Relaxed structures from a DFT study of these cases:
- W on Zn's site with added H near the interface of amorphous Al2O3 on amorphous InGaZn4O7
- W on Zn's site near the interface of amorphous Al2O3 on amorphous InGaZn4O7

They can include metastable forms and reference structures, such as a clean host or a free molecule. Learned potentials proposed many of the starting structures, and made any amorphous part.

A periodic cell (Al52Ga11In11O155WZn43, charge +3, net moment 1 μB), relaxed in r2SCAN:
273
Lattice="11 0 0 0 11 0 0 0 25.5228" pbc="T T T"
Al 3.622 1.37 0.036
Zn 3.593 4.371 0.058
Zn 0.56 1.33 0.23
O 5.531 3.868 0.17
O 8.584 7.772 0.218
Zn 2.295 6.934 0.332
Al 10.728 4.586 0.417
Zn 5.091 8.649 0.434
Ga 6.642 0.503 0.536
Zn 10.535 7.882 0.473
O 7.023 9.738 0.632
In 7.581 5.843 0.682
O 3.196 8.825 0.792
Zn 8.609 2.322 1.401
O 3.002 5.588 1.443
O 6.025 7.223 1.47
O 3.924 1.919 1.689
O 10.399 1.558 1.834
O 7.744 3.994 2.033
O 6.872 1.375 2.132
O 0.853 7.591 2.096
O 10.861 4.479 2.201
In 7.729 8.462 2.195
In 5.703 3.206 2.269
Zn 4.469 6.511 2.379
Zn 1.383 5.705 2.594
O 8.695 6.594 2.597
Zn 2.33 8.878 2.615
Zn 10.591 10.889 2.768
Ga 3.017 0.959 2.986
O 1.617 10.691 2.962
O 9.498 9.326 3.102
Zn 0.316 2.753 3.193
O 4.877 4.883 3.332
Zn 10.461 7.631 3.482
In 8.93 4.772 3.602
O 3.778 7.899 3.606
O 6.952 9.597 3.767
O 4.372 10.98 3.758
Zn 6.31 0.643 3.856
O 2.137 2.386 3.854
O 5.473 2.501 4.374
Zn 5.178 9.026 4.379
O 1.93 5.45 4.468
In 3.434 3.834 4.629
O 10.156 3.353 4.727
O 10.245 0.184 4.799
Zn 5.737 5.761 4.845
O 0.998 8.428 4.795
Ga 8.63 10.033 4.752
Zn 1.062 10.402 4.948
O 9.916 6.408 5.075
Zn 2.652 7.251 5.076
O 7.555 4.931 5.247
O 7.636 0.506 5.432
Zn 4.183 0.572 5.609
O 6.434 7.362 5.615
In 0.34 4.82 5.749
Zn 9.395 1.633 5.917
Ga 8.16 6.702 5.907
O 4.628 4.658 6.085
O 2.354 0.166 6.154
In 6.422 3.22 6.187
O 8.928 8.777 6.182
O 4.882 9.736 6.169
In 10.907 7.996 6.509
O 1.749 3.568 6.7
Zn 6.425 10.885 6.849
Zn 1.496 1.661 6.881
O 3.269 7.598 6.861
O 5.228 1.509 6.982
Zn 5.33 8.098 7.18
O 8.236 2.556 7.283
Zn 2.909 9.548 7.298
O 0.5 6.16 7.449
O 10.721 1.349 7.533
O 8.599 6.651 7.738
O 0.938 9.181 7.827
Zn 4.521 5.047 7.961
O 6.181 4.042 8.208
Zn 2.205 6.837 8.259
O 6.607 9.643 8.294
In 8.43 8.775 8.379
Zn 4.105 1.187 8.55
Zn 9.784 2.678 8.58
Ga 1.762 3.783 8.558
O 5.468 6.722 8.576
Zn 0.192 10.78 8.56
Zn 7.121 5.657 8.743
Zn 10.095 5.69 8.829
Zn 6.953 2.406 8.859
O 3.809 10.272 8.886
O 2.429 2.109 8.975
O 2.946 5.057 9.129
O 0.093 3.99 9.392
O 9.492 10.206 9.549
O 5.651 1.314 9.809
O 8.454 5.125 10.046
O 2.522 7.586 10.009
Zn 5.682 10.138 9.995
O 8.626 2.173 10.144
Zn 4.726 7.213 10.224
O 7.892 7.756 10.163
O 1.142 10.952 10.3
O 10.519 6.775 10.477
In 2.813 9.624 10.632
Ga 8.53 0.378 10.694
In 2.085 1.678 11.075
Zn 3.27 4.901 11.151
Ga 1.179 7.168 11.191
O 4.74 8.839 11.228
Zn 10.758 9.904 11.223
Ga 8.272 3.678 11.334
O 7.068 10.562 11.334
Ga 5.281 2.154 11.38
O 6.44 3.6 11.37
W 8.719 6.819 11.433
Zn 0.169 4.437 11.521
O 3.663 3.069 11.568
O 3.583 0.302 11.692
O 4.598 6.09 11.847
O 1.041 8.764 12.046
O 0.486 2.612 12.062
O 1.641 5.643 12.139
O 9.617 0.115 12.202
O 9.445 5.041 12.252
O 7.278 6.339 12.329
Zn 5.928 4.995 12.628
O 9.283 8.164 12.57
O 8.448 2.53 12.943
Zn 4.812 7.803 12.928
Zn 7.5 9.719 12.949
Ga 10.11 1.706 13
O 5.531 1.472 13.199
Al 3.975 0.471 13.381
O 3.073 7.574 13.837
Zn 10.917 8.494 13.783
O 2.849 1.612 13.956
Zn 4.191 3.083 13.977
Al 2.113 6.079 14.011
O 6.386 8.432 13.965
Ga 7.048 2.223 14.123
Zn 1.383 2.856 14.149
O 6.172 3.895 14.249
Zn 9.294 5.288 14.233
O 2.835 4.464 14.25
O 0.43 6.731 14.405
O 4.201 10.045 14.398
O 0.024 1.364 14.475
O 10.646 4.004 14.498
O 1.212 9.68 14.745
O 7.199 10.683 14.72
Al 2.831 8.95 14.915
O 7.618 5.984 15.016
Al 7.511 7.715 15.203
Al 5.723 9.817 15.353
Al 0.415 0.07 15.524
O 9.154 8.175 15.559
Al 6.331 4.914 15.747
O 7.774 1.927 15.838
O 4.398 2.979 15.975
Al 8.183 0.227 16.066
Al 3.19 4.37 16.13
O 4.764 5.659 16.062
O 2.194 6.054 16.082
O 9.796 10.58 16.114
Al 10.898 3.889 16.192
Al 0.559 6.72 16.183
O 1.589 3.313 16.276
O 6.406 8.517 16.435
O 3.26 8.515 16.558
O 5.328 0.066 16.73
O 10.383 5.552 16.77
O 1.117 0.55 16.975
O 7.516 4.344 16.992
Al 9.834 9.006 16.956
Al 4.831 1.784 17.125
O 0.451 8.25 17.082
O 9.863 3.048 17.266
Al 3.662 6.464 17.39
Al 1.722 2.027 17.512
Al 8 2.672 17.515
Al 8.804 5.423 17.62
Al 2.055 8.706 17.846
O 7.74 10.96 17.779
O 3.297 4.697 17.931
O 7.999 6.917 17.921
O 3.342 1.558 18.04
Al 6.47 7.692 18.005
O 6.193 2.407 18.17
Al 6.098 10.577 18.284
O 5.152 6.652 18.5
O 2.531 7.206 18.608
O 9.529 9.442 18.664
O 1.142 2.962 18.895
O 2.26 10.045 18.928
O 8.831 1.917 19.033
Al 10.264 3.077 19.113
O 5.957 9.004 19.078
O 9.201 4.623 19.194
Al 8.987 0.148 19.273
Al 3.305 0.411 19.377
O 5.08 0.313 19.549
Al 2.596 4.203 19.46
Al 5.76 3.105 19.741
Al 9.942 8.433 20.03
O 3.984 3.126 20.126
O 6.529 4.737 20.069
O 1.191 5.279 20.053
Al 5.23 5.964 20.124
O 0.683 8.34 20.155
O 10.658 0.253 20.282
Al 2.053 6.963 20.321
Al 8.218 5.419 20.41
O 8.976 7.045 20.404
Al 1.148 10.106 20.467
O 3.611 5.598 20.641
Al 5.021 8.689 20.619
O 7.741 10.852 20.564
O 2.352 0.467 20.849
O 10.585 3.028 20.935
O 3.292 8.368 20.986
Al 6.138 0.443 21.119
O 5.974 2.195 21.229
O 5.876 7.215 21.197
Al 0.669 4.329 21.429
O 9.503 9.146 21.62
Al 10.771 1.428 21.692
O 5.311 9.978 21.731
Al 4.241 2.696 21.895
O 2.278 3.738 22.065
O 1.85 6.623 22.136
O 8.51 5.518 22.154
Al 8.992 7.331 22.207
Al 8.445 10.483 22.218
O 0.932 10.057 22.387
O 9.248 1.136 22.526
Al 3.323 5.363 22.538
Al 2.34 0.344 22.63
O 3.991 1.147 22.744
O 4.761 4.146 22.832
Al 2.953 8.091 22.758
O 6.839 0.358 22.965
O 1.056 1.637 22.982
O 10.895 4.72 23.005
Al 5.966 7.258 23.144
O 7.623 7.939 23.061
O 4.214 6.877 23.165
O 10.441 7.463 23.248
O 7.613 3.395 23.445
Al 9.074 4.522 23.449
Al 10.63 9.283 23.417
Al 5.039 10.541 23.447
O 3.243 9.86 23.513
Al 7.921 1.667 23.566
Al 0.84 6.35 23.668
Al 1.637 3.297 23.804
O 8.973 9.943 23.887
Al 6.08 4.233 24.027
O 2.316 5.116 24.107
O 1.921 7.876 24.223
O 5.758 8.892 24.152
O 6.53 5.906 24.252
Al 7.719 8.9 24.607
O 3.055 2.743 24.712
Al 2.112 9.571 25.041
O 5.049 0.417 25.105
O 0.291 9.53 25.123
O 0.444 3.173 25.182
O 9.122 4.726 25.201
O 8.023 1.445 25.282
O 0.368 6.143 25.438
O 2.183 0.33 25.508

A periodic cell (Al52Ga11In11O155WZn43, charge +4), relaxed in r2SCAN:
273
Lattice="11 0 0 0 11 0 0 0 25.5228" pbc="T T T"
O 2.216 0.309 0.046
Al 3.649 1.349 0.017
Zn 3.601 4.362 0.036
Zn 0.573 1.306 0.181
O 5.561 3.919 0.15
Zn 2.383 6.877 0.236
O 8.579 7.735 0.229
Al 10.703 4.579 0.334
Zn 10.56 7.893 0.388
Zn 5.12 8.664 0.393
Ga 6.679 0.501 0.505
In 7.531 5.816 0.58
O 7.033 9.729 0.63
O 3.231 8.801 0.778
Zn 8.642 2.352 1.355
O 3.021 5.581 1.446
O 6.061 7.202 1.449
O 3.978 1.929 1.669
O 10.432 1.589 1.835
O 7.774 4.039 2.021
O 6.905 1.399 2.109
O 10.847 4.497 2.142
O 0.849 7.633 2.085
In 5.729 3.219 2.228
In 7.756 8.458 2.179
Zn 4.484 6.535 2.345
Zn 1.356 5.753 2.521
Zn 2.332 8.896 2.565
O 8.789 6.691 2.754
Zn 10.638 10.942 2.795
Ga 3.048 0.994 2.963
O 1.658 10.723 2.997
Zn 0.366 2.812 3.145
O 9.514 9.402 3.115
O 4.955 4.918 3.314
Zn 10.472 7.683 3.465
In 8.978 4.805 3.579
O 3.805 7.922 3.586
O 4.406 0.018 3.758
Zn 6.356 0.633 3.805
O 2.187 2.454 3.812
O 6.96 9.572 3.764
Zn 5.15 9.105 4.337
O 5.453 2.51 4.382
O 1.946 5.503 4.429
In 3.474 3.912 4.576
O 10.236 3.436 4.715
Ga 8.663 10.046 4.739
Zn 5.821 5.82 4.806
O 1.045 8.475 4.781
O 10.298 0.217 4.854
Zn 1.135 10.456 4.986
Zn 2.689 7.295 5.054
O 9.987 6.459 5.211
O 7.63 4.976 5.265
O 7.651 0.493 5.393
Zn 4.255 0.683 5.588
O 6.511 7.372 5.681
In 0.404 4.883 5.756
Zn 9.447 1.65 5.924
O 4.669 4.737 6.047
Ga 8.229 6.735 5.968
In 6.444 3.266 6.132
O 2.428 0.308 6.157
O 8.978 8.826 6.216
O 4.888 9.767 6.168
In 10.977 8.043 6.498
O 1.815 3.659 6.707
Zn 6.463 10.853 6.803
Zn 1.508 1.741 6.941
O 3.323 7.643 6.854
O 5.34 1.512 7.022
O 8.218 2.555 7.163
Zn 5.369 8.106 7.165
Zn 2.973 9.635 7.269
O 0.557 6.232 7.512
O 10.725 1.531 7.611
O 0.97 9.363 7.691
Zn 4.625 5.141 7.926
O 8.645 6.776 7.878
O 6.176 4.006 8.183
Zn 2.317 6.87 8.27
O 6.629 9.643 8.314
In 8.458 8.826 8.365
Zn 0.161 10.875 8.533
Zn 4.178 1.245 8.553
Zn 9.685 2.891 8.572
Ga 1.937 3.89 8.554
O 5.662 6.747 8.596
Zn 6.941 2.303 8.72
Zn 7.247 5.522 8.736
O 2.531 2.181 8.923
Zn 10.198 5.737 8.889
O 3.875 10.333 8.898
O 3.11 5.163 9.153
O 0.334 4.1 9.44
O 8.737 4.538 9.514
O 9.548 10.129 9.558
O 5.662 1.391 9.91
O 8.534 2.017 10.04
O 2.397 7.704 9.971
Zn 5.657 10.241 9.996
O 1.204 0.032 10.208
Zn 5.211 7.3 10.312
O 10.384 7.006 10.616
In 2.848 9.671 10.616
Ga 8.552 0.309 10.702
O 7.583 7.123 10.818
In 2.152 1.75 10.997
Ga 8.319 3.589 11.133
Zn 3.45 5.063 11.209
Ga 1.191 7.258 11.221
O 7.159 10.315 11.225
O 4.737 8.872 11.255
Zn 10.901 10.19 11.341
Ga 5.367 2.42 11.391
O 6.525 3.887 11.367
Zn 0.339 4.385 11.405
O 3.688 3.176 11.547
O 3.456 0.318 11.818
O 4.878 6.18 11.916
W 8.948 6.907 11.861
O 9.494 5.024 11.988
O 1.07 8.872 12.049
O 0.605 2.632 12.089
O 1.671 5.696 12.076
O 9.654 0.315 12.183
O 9.27 8.498 12.672
O 8.439 2.629 12.842
Zn 6.258 5.232 12.803
Zn 4.672 7.872 12.992
Zn 7.439 9.71 12.958
O 5.619 1.588 13.126
Ga 10.146 1.911 13.117
Al 4.087 0.492 13.428
O 8.034 6.327 13.552
Zn 0.071 8.62 13.739
O 2.918 7.512 13.829
Al 1.952 6.01 14.029
O 6.335 8.35 14.042
Ga 7.092 2.391 14.111
Zn 4.289 3.206 14.116
Zn 9.575 5.184 14.088
O 0.106 6.675 14.109
Zn 1.553 2.631 14.176
O 2.707 4.374 14.202
O 0.245 1.123 14.294
O 3.174 1.612 14.318
O 6.208 4.07 14.332
O 4.219 9.936 14.337
O 10.493 3.602 14.4
O 7.17 10.669 14.598
O 1.259 9.609 14.873
Al 2.857 8.863 14.969
Al 7.514 7.454 15.084
Al 5.763 9.787 15.306
Al 0.369 10.988 15.563
O 7.828 1.889 15.727
O 9.132 7.795 15.782
O 1.659 5.928 15.872
O 9.709 10.379 15.896
Al 8.146 0.18 15.961
O 4.293 5.676 15.979
Al 0.065 6.734 15.99
O 4.614 3.218 16.144
Al 10.765 3.712 16.132
Al 2.898 4.444 16.133
Al 5.865 4.749 16.081
O 1.49 3.2 16.245
O 6.784 6.342 16.172
O 10.008 5.366 16.439
O 5.324 0.097 16.584
O 3.204 8.336 16.592
O 6.56 8.85 16.614
O 7.372 4.124 16.988
Al 9.746 8.963 16.981
O 0.842 0.548 17.069
Al 4.837 1.759 17.119
O 0.334 8.16 17.057
O 9.831 2.843 17.262
Al 7.949 2.489 17.549
Al 3.576 6.464 17.455
Al 1.623 1.967 17.56
Al 8.551 5.298 17.553
O 7.764 0.062 17.706
Al 6.451 7.433 17.798
O 3.29 1.498 17.932
O 3.031 4.724 17.9
Al 1.926 8.607 17.854
Al 6.137 10.269 18.022
O 6.164 2.301 18.202
O 5.089 6.471 18.42
O 7.833 6.594 18.514
O 2.46 7.163 18.633
O 9.473 9.437 18.66
O 2.239 10.026 18.806
O 1.096 2.936 18.923
O 5.942 8.787 18.999
O 8.772 1.912 19.137
Al 10.205 3.057 19.133
O 9.216 4.581 19.09
O 5.125 0.117 19.349
Al 8.977 0.154 19.276
Al 3.361 0.312 19.256
Al 2.519 4.18 19.483
Al 5.767 3.084 19.724
O 3.961 3.11 20.079
O 6.5 4.679 20.051
O 1.148 5.283 20.071
Al 5.225 5.905 20.102
O 0.74 8.401 20.092
Al 10.009 8.508 20.06
Al 8.215 5.615 20.159
O 10.691 0.249 20.25
Al 2.035 6.945 20.338
Al 1.203 10.131 20.409
O 9.322 7.01 20.461
Al 5.038 8.643 20.55
O 7.762 10.768 20.55
O 3.588 5.578 20.63
O 2.464 0.412 20.777
Al 6.13 0.345 20.921
O 10.547 3.02 20.961
O 3.307 8.343 20.959
O 5.916 2.073 21.155
O 5.879 7.168 21.166
Al 0.594 4.35 21.43
Al 10.762 1.414 21.679
O 9.556 9.185 21.654
O 5.312 9.955 21.668
Al 4.253 2.634 21.837
O 8.411 5.537 22.025
O 2.215 3.752 22.052
O 1.841 6.637 22.139
Al 9.042 7.291 22.197
Al 8.415 10.457 22.234
O 0.981 10.046 22.34
O 9.247 1.102 22.514
Al 3.308 5.344 22.508
Al 2.372 0.307 22.57
Al 2.973 8.088 22.734
O 3.981 1.139 22.764
O 4.73 4.092 22.792
O 1.085 1.596 22.948
O 6.842 0.322 22.966
O 10.826 4.795 22.981
O 7.652 7.939 23.017
O 4.221 6.856 23.148
Al 5.985 7.244 23.07
Al 8.991 4.559 23.33
O 10.441 7.488 23.299
O 7.577 3.375 23.384
Al 10.634 9.313 23.369
Al 5.083 10.554 23.392
Al 7.913 1.654 23.527
O 3.274 9.85 23.502
Al 0.825 6.353 23.65
Al 1.658 3.255 23.773
O 8.975 9.938 23.912
Al 6.061 4.215 23.958
O 2.319 5.106 24.101
O 5.791 8.877 24.119
O 6.534 5.886 24.175
O 1.938 7.878 24.214
Al 7.726 8.875 24.581
O 3.052 2.73 24.729
Al 2.142 9.566 25.022
O 5.08 0.407 25.092
O 0.426 3.15 25.126
O 9.092 4.732 25.119
O 0.316 9.564 25.086
O 8.038 1.472 25.258
O 0.388 6.138 25.436

A periodic cell (Al52Ga11In11O155WZn43, charge +4), relaxed in r2SCAN:
273
Lattice="11 0 0 0 11 0 0 0 25.5228" pbc="T T T"
O 2.165 0.333 0.035
Al 3.601 1.371 0.051
Zn 3.588 4.367 0.054
Zn 0.529 1.341 0.179
O 5.534 3.916 0.162
Zn 2.339 6.87 0.204
O 8.566 7.778 0.21
Al 10.665 4.621 0.349
Zn 5.083 8.647 0.441
Ga 6.649 0.518 0.511
Zn 10.532 7.917 0.461
In 7.546 5.848 0.633
O 7.018 9.754 0.627
O 3.185 8.806 0.769
Zn 8.623 2.331 1.389
O 2.998 5.601 1.431
O 6.033 7.215 1.466
O 3.941 1.927 1.698
O 10.411 1.569 1.837
O 7.768 4.015 2.028
O 6.885 1.383 2.12
O 10.836 4.502 2.148
O 0.827 7.618 2.104
In 5.726 3.211 2.242
In 7.745 8.47 2.166
Zn 4.463 6.52 2.36
Zn 1.356 5.739 2.535
O 8.73 6.638 2.647
Zn 2.329 8.868 2.574
Zn 10.628 10.913 2.787
Ga 3.039 0.963 2.998
O 1.647 10.689 2.992
Zn 0.349 2.797 3.139
O 9.515 9.357 3.097
O 4.913 4.893 3.306
Zn 10.455 7.641 3.487
In 8.956 4.798 3.598
O 3.788 7.909 3.593
O 6.957 9.563 3.748
Zn 6.334 0.616 3.827
O 2.155 2.405 3.842
O 4.391 10.982 3.782
O 5.476 2.502 4.357
O 1.951 5.459 4.424
Zn 5.194 9.016 4.37
In 3.468 3.852 4.588
O 10.219 3.394 4.703
Ga 8.657 9.993 4.737
O 10.298 0.164 4.835
Zn 5.803 5.757 4.805
O 1.013 8.418 4.823
Zn 1.119 10.381 4.965
O 9.966 6.41 5.125
Zn 2.667 7.26 5.055
O 7.611 4.963 5.27
O 7.658 0.452 5.383
Zn 4.243 0.538 5.638
O 6.463 7.355 5.608
In 0.4 4.827 5.727
Zn 9.431 1.577 5.91
Ga 8.206 6.778 5.931
O 4.658 4.682 6.046
In 6.449 3.207 6.131
O 2.403 0.171 6.185
O 8.935 8.751 6.176
O 4.951 9.708 6.187
In 10.911 7.99 6.529
O 1.812 3.555 6.668
O 3.313 7.602 6.845
Zn 6.529 10.793 6.837
Zn 1.481 1.651 6.862
O 5.347 1.442 6.986
O 8.227 2.487 7.147
Zn 5.363 8.051 7.156
Zn 2.921 9.54 7.336
O 0.571 6.144 7.453
O 10.737 1.407 7.592
O 8.677 6.718 7.796
O 0.939 9.203 7.813
Zn 4.632 5.072 7.923
O 6.179 3.939 8.17
Zn 2.296 6.799 8.24
O 6.705 9.623 8.365
Zn 4.216 1.146 8.527
Zn 9.73 2.793 8.54
Ga 1.958 3.77 8.513
O 5.648 6.701 8.563
In 8.44 8.649 8.623
Zn 0.153 10.782 8.577
Zn 7.002 2.262 8.733
Zn 7.26 5.487 8.665
Zn 10.255 5.605 8.849
O 3.9 10.25 8.895
O 2.618 2.119 8.968
O 3.096 5.071 9.123
O 0.38 3.942 9.431
O 8.746 4.453 9.365
O 9.583 10.05 9.683
O 5.709 1.29 9.871
O 8.611 1.947 10.035
O 2.677 7.605 9.95
Zn 5.767 10.188 10.036
Zn 4.921 7.294 10.189
O 1.241 10.994 10.222
O 10.642 6.856 10.436
O 7.911 7.288 10.418
In 2.907 9.657 10.647
Ga 8.665 0.299 10.85
In 2.179 1.704 11.013
Ga 8.411 3.57 11.057
Zn 3.473 4.941 11.144
Ga 1.355 7.181 11.131
O 6.583 3.775 11.252
O 4.821 8.874 11.273
Ga 5.45 2.307 11.352
Zn 0.473 4.366 11.4
Zn 10.955 10.068 11.357
O 7.22 10.378 11.369
W 9.084 6.789 11.64
O 3.792 3.099 11.667
O 9.66 4.902 11.75
O 4.848 6.116 11.793
O 3.468 0.288 11.877
O 1.242 8.792 11.975
O 1.8 5.678 12.107
O 9.873 0.352 12.243
O 0.788 2.67 12.244
Zn 6.261 5.17 12.603
O 9.578 8.253 12.55
O 8.454 2.547 12.757
O 7.961 6.105 12.936
Zn 4.762 7.753 12.955
Zn 7.153 9.604 13.028
O 5.715 1.441 13.073
Ga 10.2 2.026 13.157
Al 4.167 0.471 13.451
Zn 0.215 8.516 13.699
Zn 4.316 3.232 13.916
O 3.05 7.551 13.858
O 6.454 8.045 13.854
Ga 7.12 2.332 14.01
Al 2.089 6.061 14.051
Zn 1.694 2.643 14.192
O 6.186 3.971 14.192
O 2.825 4.436 14.277
O 0.37 6.695 14.314
O 3.302 1.619 14.37
O 10.213 3.787 14.377
Zn 8.943 5.161 14.393
O 4.286 9.972 14.437
O 0.21 1.39 14.501
O 1.303 9.718 14.748
O 7.04 10.415 14.84
Al 2.878 8.93 14.943
Al 7.353 7.582 15.307
Al 0.405 0.044 15.534
O 7.486 5.847 15.597
O 7.782 1.847 15.661
Al 5.572 9.828 15.677
Al 8.156 0.157 15.945
O 8.954 7.986 15.857
O 9.758 10.469 15.9
Al 10.732 3.725 16.047
Al 6.023 4.647 15.959
O 2.045 6.052 16.041
O 4.655 3.234 16.126
O 4.611 5.733 16.095
Al 0.372 6.666 16.122
O 1.497 3.301 16.207
Al 3.105 4.443 16.165
O 10.173 5.422 16.545
O 6.251 8.393 16.486
O 3.237 8.512 16.6
O 5.269 0.087 16.892
Al 9.796 9.019 16.95
O 0.959 0.528 17.047
O 0.389 8.23 17.015
Al 4.771 1.819 17.141
O 7.317 4.041 17.107
O 9.83 2.842 17.21
Al 8.51 5.359 17.409
Al 3.56 6.535 17.417
Al 1.581 2.037 17.509
Al 7.985 2.436 17.543
O 7.794 0.158 17.708
O 3.183 4.743 17.941
Al 1.961 8.727 17.854
O 3.243 1.597 17.968
Al 6.35 7.716 18.112
O 6.139 2.146 18.293
O 7.677 6.618 18.346
Al 6.175 10.83 18.474
O 4.953 6.794 18.584
O 2.381 7.215 18.594
O 9.48 9.515 18.631
O 1.073 3.008 18.877
O 2.219 10.086 18.906
O 9.176 4.664 19.016
O 8.798 1.978 19.145
Al 10.196 3.16 19.099
O 5.999 9.136 19.089
Al 9.007 0.223 19.316
Al 3.229 0.473 19.356
Al 2.515 4.222 19.474
O 4.948 0.312 19.683
Al 5.726 3.112 19.758
O 6.419 4.748 19.995
Al 9.946 8.551 20.025
O 3.918 3.127 20.11
O 1.125 5.313 20.057
Al 8.141 5.626 20.091
Al 5.147 5.977 20.137
O 0.67 8.419 20.136
O 10.635 0.283 20.283
Al 1.987 6.989 20.318
O 9.109 7.114 20.362
Al 1.138 10.151 20.468
O 7.632 10.926 20.506
Al 4.987 8.745 20.588
O 3.533 5.61 20.656
O 2.287 0.532 20.837
O 10.547 3.074 20.933
O 3.254 8.409 20.965
Al 6.035 0.487 21.204
O 5.835 7.248 21.164
O 5.917 2.243 21.268
Al 0.587 4.393 21.436
O 9.449 9.242 21.594
Al 10.738 1.48 21.684
O 5.311 9.951 21.79
Al 4.193 2.722 21.886
O 8.398 5.568 21.968
O 2.195 3.777 22.079
O 1.796 6.667 22.133
Al 8.95 7.346 22.136
Al 8.371 10.53 22.206
O 0.916 10.074 22.38
O 9.202 1.168 22.494
Al 3.262 5.397 22.539
Al 2.308 0.366 22.619
O 3.959 1.161 22.729
Al 2.909 8.13 22.736
O 4.684 4.172 22.838
O 6.804 0.403 22.972
O 1.019 1.646 23
O 10.796 4.833 22.976
O 7.598 7.972 23.024
Al 5.936 7.291 23.097
O 4.172 6.915 23.151
O 10.374 7.526 23.221
Al 8.955 4.632 23.324
O 7.555 3.442 23.402
Al 10.576 9.337 23.396
Al 7.896 1.727 23.544
O 3.21 9.886 23.524
Al 5.003 10.523 23.482
Al 0.751 6.404 23.636
Al 1.618 3.305 23.805
O 8.922 9.987 23.879
Al 6.036 4.266 23.989
O 2.278 5.147 24.121
O 6.502 5.936 24.204
O 1.867 7.913 24.204
O 5.745 8.895 24.169
Al 7.699 8.905 24.586
O 3.023 2.745 24.731
Al 2.079 9.583 25.044
O 5.032 0.428 25.113
O 9.067 4.785 25.112
O 0.252 9.578 25.112
O 0.395 3.195 25.151
O 8.005 1.499 25.263
O 0.332 6.182 25.421
